Computed values

Task: estimate the dielectric-dependent PBE0 result for the interface between amorphous Sc₀.₆Al₀.₄O₀.₉₁N₀.₃₉ and 4H-SiC (remark: a learned potential made the glass).
Answer: calculated insulator band gap 4.698 eV